Simulation summary

| crystal | symmetry | case | functional | remark | result |
|---|---|---|---|---|---|
| WSe2 (2H polytype, P63/mmc) containing 6.7×10²⁰ Hf atoms per cm³ on 4.17% of its W lattice sites | - | bulk layered crystal, periodic array of neutral dopants, at the undoped r2SCAN+rVV10 lattice, no spin-orbit coupling | LAK on r2SCAN+rVV10 geometries | not checked against measurements | energy of the conduction valley at 0.25 of the way from K to H relative to the band edge (undoped host) 0.262 eV; change on doping in the energy of the conduction valley at 0.25 of the way from K to H relative to the band edge 0.013 eV; depth of the valence valley at K below the valence band edge (undoped host) 0.222 eV; change on doping in the depth of the valence valley at K below the valence band edge -0.046 eV |
| alpha-Al2O3 | - | N_O-v_O, net spin 1 μB at charge 0 and 0 μB at charge -1 | HISS | such values missed their lab check | emission width at 0 K (electron capture at charge 0) 0.75 eV; emission width at 0 K (hole capture at charge -1) 0.79 eV |
| gas-phase protolysis Cu(P(CH3)3)(acac) + HCl → Cu(P(CH3)3)Cl + Hacac | - | Hacac: acetylacetone (enol), acac: acetylacetonate | transition-state theory with Eckart tunneling on ωB97M-V//ωB97X-D3(BJ) | this method missed its lab check on rates; overstated, as the saddle lies below the reactants | log10 of the reaction probability per collision (100 °C, high-pressure limit) -0.6; log10 of the reaction probability per collision (200 °C, high-pressure limit) -1.4; log10 of the reaction probability per collision (300 °C, high-pressure limit) -2.0; log10 of the reaction probability per collision (400 °C, high-pressure limit) -2.5 |
| CaF2 | #225 | O_F, net spin 0 μB at charge +1 and 1 μB at charge 0 | HSE06 | - | mass-weighted displacement ΔQ between the charge states (+1/0) 5.69 amu^½ Å; largest displacement of an atom between the charge states (+1/0) 0.95 Å |
| Si(110) with adsorbed H covering the rest of the surface | - | band of the twist of SiH2 bonded to C and Ge (mixed with the rock of CH3 bonded to Si; one mode per cell) at the reacting site after the step SiH3CH3(g) → SiH2CH3* + H* (at two bonded surface atoms (bare Ge and bare Ge)), 1.3 nm² cell | PBEsol | not checked against measurements; the product may have lower forms; rough, from few k-points | infrared intensity (per cell, summed over both in-plane directions) 23 km/mol |
| free-standing (01-11) film of 6 cation layers cut from hexagonal (P-3m1) La2O3 | - | indexed on a 3.9 × 3.9 × 6.1 Å cell, 2×1 cell, with 1 × (O replaced by 2 Cl) on each face per 55 Å² cell | LDA on r2SCAN+rVV10 geometries | not checked against measurements | surface energy (mean of both faces, relative to the crystal and free HCl and H2O at 0 K) -0.05 J/m2; energy relative to the bulk hexagonal (P-3m1) phase and free HCl and H2O at 0 K -13.3 meV per cation; energy change from the bare film (per O replaced by 2 Cl, taking up HCl and giving off H2O, negative if favorable) -3.081 eV; magnitude of the difference between its faces' vacuum levels 0.00 eV |
| sinoite (Si2N2O) | - | F_O-F_O, charge -1, spin 1/2, about Cs symmetry, nucleus: Si with 3 N at 1.77 to 1.80 Å and 2 F at 1.89 to 1.91 Å, with the most spin, mean of 2 alike | HSE06 | this charge is never the stable one; the isotropic part lacks core polarization | isotropic ²⁹Si hyperfine coupling a -289 MHz; axial ²⁹Si hyperfine coupling b (A∥ = a + 2b) -24.3 MHz |
| Al(CH3)3* → Al(CH3)2* + CH3* on Br-precovered, Al-terminated Al3Ti(110) (8.6 Br/nm²) | - | 1.4 nm² cell | harmonic transition-state theory on r2SCAN+rVV10//rev-vdW-DF2 | the same calculation in rev-vdW-DF2 missed its lab check on clean surfaces' barriers; the surface itself rearranges; the layer rearranges into a lower form than its reference; an adsorbed state may be short-lived; it may split as it lands; the layer has a lower arrangement that the search missed; counts from the reactant's rearranged layer; the top may be too high, as its layer is in a higher form than the reactant's; may include a further rebuilding of the surface | log10 of the forward rate constant in s⁻¹ (200 °C) 1.9; log10 of the forward rate constant in s⁻¹ (300 °C) 3.4; log10 of the forward rate constant in s⁻¹ (400 °C) 4.4 |
| BN | F-43m | Mg on B's site next to a vacancy of N, charge +1, spin 1/2, about C3v symmetry, nucleus: B with 4 N at 1.54 to 1.61 Å, 2.37 Å from the atom with the most spin, mean of 6 alike | HSE06 | - | quadrupole coupling eQVzz/h of ¹¹B 0.80 MHz; field-gradient asymmetry η 0.27; net spin on the atom (in its Voronoi cell) 0.007 electrons; net s spin on the atom (in its PAW sphere) 0.001 electrons; net p spin on the atom (in its PAW sphere) 0.005 electrons |
| Ti2N | #136 | Br_i diffusion, at the highest saddle for diffusion in three dimensions, Br next to 6 Ti and 3 N, host N displaced off the lattice sites | r2SCAN | - | Bader charge of Br -1.00 e; Bader volume of Br 19.2 Å³ |
| AlN | - | Ca_Al-Ga_Al, charge +1, spin 1, about C1 symmetry | DD-PBE0 on HSE06 geometries | - | net spin on all the Al atoms 0.00 electrons; net spin on all the Ca atoms 0.10 electrons; net spin on all the Ga atoms -0.01 electrons; net spin on all the N atoms 1.91 electrons |
| InAs | - | F_As, neutral, F relaxed off the site, like an interstitial beside a vacancy | PBEsol (partly with r2SCAN force constants) + T-matrix | not checked against measurements; the host's gap nearly or wholly closes in this functional; rough, as an atom is too loosely held to be harmonic | lowest resonant phonon-scattering frequency (sharp or broad, from the scattering phase shifts) 0.94 THz |
| bare Co(0001) surface | - | surface Co atom (bonded to 9 Co, and to N and 2 Si of the adsorbate; level with the adsorbate-free surface's top heavy atom) beside intact adsorbed trisilylamine, coverage 1.19 per nm² | PBEsol ΔSCF on r2SCAN+rVV10 geometries | its lab check passed, but had no case like this; at best metastable, as a reacted form is lower; about the mean of a spin-split line | core-level Co 2p3/2 binding-energy shift (relative to the substrate's own line) -0.09 eV |
| amorphous 1:4:1 indium-gallium-zinc oxide | - | O atom (bonded to 2 In and 1 Ga; 3.02 Å from the defect) at an O vacancy holding one H (charge +1; as H on metal; the missing O was bonded to 3 Ga; nearest metals Ga at 1.8 Å, Ga at 2.0 Å, Ga at 2.5 Å, Ga at 3.4 Å and In at 3.6 Å) | LAK on r2SCAN geometries | such values missed their lab check; a learned potential made the glass | quadrupole coupling C_Q of ¹⁷O 5.42 MHz |
| SiH3 adsorbed on Si-terminated Mo3Si(110) precovered with 7.4 Br per nm² | - | 1.35 nm² cell | rev-vdW-DF2 | the layer rearranges into a higher form than its reference, and a lower one may exist; an adsorbed state may be short-lived | shortest bond from adsorbate Si to surface Si 2.31 Å; shortest bond from adsorbate Si to surface Mo 2.77 Å; shortest bond from adsorbate H to surface Mo 1.86 Å; longest Si-H bond length within the adsorbate 1.61 Å |
| the first intermediate in the aqueous cleavage of the In-P bond of InCl2(H2O)-PH2 (a cluster model of InP) by HF | - | 3 further explicit waters, etchant at 1 mol/L, a path on which the metal first binds the new group; at this point: with the bond whole and no new group other than water on the metal | ωB97M-V/SMD//B3LYP-D4 | - | In-P Wiberg bond order (bond to the leaving group) 0.50; intrinsic atomic orbital charge on the central In 1.23 e; intrinsic atomic orbital charge on the leaving P 0.22 e |
| Au | #225 | F_i diffusion, under 1 bar of F2, as if the solution stayed dilute and no compound formed | r2SCAN + harmonic transition-state theory | not checked against measurements; beyond the dilute limit, so only a formal value | log10 of the permeability in atoms/(m s) (100 °C) 15.9 |
| the reaction SiF2* → SiF* + F* on Ir(100) | - | - | RPBE//rev-vdW-DF2 | - | activation barrier from the adsorbed reactant 0.96 eV; energy of the transition state relative to the gas-phase reactant -1.90 eV |
| GaAs | - | Ag_Ga, charge -2, atom: Ga with 4 As at 2.40 to 2.47 Å, 4.0 Å from the defect | r2SCAN ΔSCF | such values missed their lab check, which had only other elements; one k-point can split like atoms by about 0.3 eV | core-level Ga 2p binding-energy shift (relative to the perfect crystal) -0.56 eV; initial-state part of the Ga 2p shift (relative to the perfect crystal) -0.55 eV; final-state (screening) part of the Ga 2p shift (relative to the perfect crystal) -0.01 eV |
| interfacial Mo replacing Al in the CSL-matched NiAl(110)/AlN(000-1) interface with N-terminated wurtzite AlN | - | one solute atom per 0.93 nm², matched at 8:11 surface cells, rotated by 12.4°, AlN strained by 3.7% and -2.7% | r2SCAN | this method missed its lab check; an idealized interface, with no sites tried inside the AlN; the conductor would break within itself first | Rice-Wang change in the work of separation per solute atom (negative if embrittling) (solute on the NiAl fracture surface) -0.08 eV; change in the work of separation per area (solute on the NiAl fracture surface) -0.01 J/m² |
| Ru(C6H6)(chd) adsorbed on Al/Ru-terminated RuAl(110) | - | chd: 1,3-cyclohexadiene | rev-vdW-DF2 | - | shortest bond from adsorbate C to surface Ru 2.33 Å; longest Ru-C bond length within the adsorbate 2.33 Å; longest C-C bond length within the adsorbate 1.54 Å |
| single interstitial Zn atom in a-Ni55W45 | - | relaxed from the largest voids, mean over sites | PBEsol on r2SCAN geometries | not checked against measurements; a learned potential made the glass | solution energy (against bulk Zn) -0.11 eV |
| amorphous 1:3:2 indium-gallium-zinc oxide | - | O atom (bonded to 1 Ga and 2 Zn; 2.77 Å from the defect) at an O vacancy holding two H (charge 0; as two H on metals; the missing O was bonded to 2 Ga and 2 Zn; nearest metals Zn at 1.9 Å, Ga at 2.0 Å, Ga at 2.1 Å, Zn at 2.4 Å and Zn at 3.4 Å) | HSE06 on r2SCAN geometries | such values missed their lab check; a learned potential made the glass | quadrupole coupling C_Q of ¹⁷O 4.27 MHz |
| bare Ta(110) surface | - | O atom (bonded to 3 Ta of the surface; one of 2 alike) of reacted O2 (split into 2 × O (on Ta)), coverage 0.81 per nm² | r2SCAN+rVV10 | other products may be lower | shortest bond length O-Ta (to the surface) 2.02 Å; longest bond length O-Ta (to the surface) 2.07 Å; height above the adsorbate-free surface's top heavy atom 1.1 Å |
| bare MgO(100) | - | ordered monolayer of the amine C6H7N (R-NH2 → RNH2*, R = phenyl), 4.55 molecules per nm², 2 per cell | BEEF-vdW on rev-vdW-DF2 geometries | not checked against measurements; not every molecule is bonded to the surface | reaction energy per molecule (from the uncoated surface and the gas, negative if favourable) -0.56 eV |
| amorphous Ga-Zn mixed oxide with a molar Ga-to-Zn ratio of 1:2 | - | O atom (neighbours Ga at 1.84 Å (which has 4 O), Zn at 1.96 Å (4 O), Zn at 2.02 Å (4 O), Ga at 2.12 Å (4 O); 2.95 Å from the defect) at an O vacancy holding one H (charge +1; as H on metal; the missing O was bonded to 2 Ga and 1 Zn; nearest metals Zn at 1.9 Å, Ga at 2.0 Å, Ga at 2.4 Å, Zn at 3.2 Å and Ga at 3.3 Å) | LAK ΔSCF on r2SCAN geometries | not checked against measurements; a learned potential made the glass; without the cell's charged background, about 0.2 eV higher per unit of positive charge | core-level O 1s binding-energy shift (relative to its element's mean in the defect-free film) 0.51 eV |
| alpha-quartz SiO2 | - | C_O-P_Si, net spin 1 μB at charge +2 and 2 μB at charge +1, in a metastable form at charge +1 | DD-r2SCAN | one charge is never the lowest (negative U); it has rearranged away from the named sites; the pair isn't bound at some charges | transition level above valence band (+2/+1) 4.97 eV; transition level below conduction band (+2/+1) 5.61 eV |
| H-decorated V_Ga near the Al2SiO5/GaN(0001) interface | - | 3.5 Å into the GaN from interface 1, the Ga face, (0001), of GaN against Al2SiO5 | TASK | one site in one model; a metastable level in HSE06; the same calculation in HSE06 missed its lab check | transition level above valence band of GaN (0/-1) 0.78 eV |
| amorphous 1:2:1 indium-gallium-zinc oxide | - | In atom (bonded to 5 O; 3.03 Å from the defect) at an O vacancy holding two H (charge +2; as one H on metal and a hydroxyl; the missing O was bonded to 2 In, 1 Ga and 1 Zn; nearest metals Zn at 2.0 Å, In at 2.2 Å, In at 2.3 Å, Ga at 2.5 Å and In at 3.4 Å) | r2SCAN | not checked against measurements; a learned potential made the glass; without the cell's charged background, about 0.2 eV higher per unit of positive charge; with the core hole its sign may differ | initial-state In 1s binding-energy shift (relative to its element's mean in the defect-free film) 0.68 eV; initial-state In 1s binding-energy shift (relative to the same atom without the defect) 0.60 eV |
| the reaction SiH3N(C(CH3)(NCH(CH3)2))(CH(CH3)2)* → iPr-amd* + SiH3* on Cu(111) | - | iPr-amd: N,N'-diisopropylacetamidinate | r2SCAN+rVV10//rev-vdW-DF2 | the same calculation in rev-vdW-DF2 missed its lab check; a lower, chelated state may have been missed | activation barrier from the adsorbed reactant 0.49 eV |
| amorphous 3:2:1 indium-gallium-zinc oxide | - | O atom (of a hydroxyl; neighbours Ga at 1.99 Å (which has 5 O), In at 2.25 Å (6 O), In at 2.28 Å (6 O); H at 1.008 Å; 1.01 Å from the defect) at interstitial H (charge +1; as a hydroxyl; nearest metals In at 2.6 Å, In at 2.6 Å, Ga at 2.6 Å, Ga at 2.7 Å and In at 3.0 Å) | LAK ΔSCF on r2SCAN geometries | a learned potential made the glass; without the cell's charged background, about 0.2 eV higher per unit of positive charge | core-level O 1s binding-energy shift (relative to its element's mean in the defect-free film) 1.48 eV |
| SiCl3I_ads → SiCl2I_ads + Cl_ads on silicon-terminated Mo5Si3(110) | - | - | rev-vdW-DF2 | not checked against measurements | reaction energy (each species adsorbed separately) -1.56 eV |